DFT results

With r²SCAN, we obtain for CuInSe2 (R3m) a density of states N(E) averaged over approximately EF ± 0.4 eV of 0.127 states/eV per atom and an energy relative to the ordered P-4m2 structure of 54.86 meV/atom.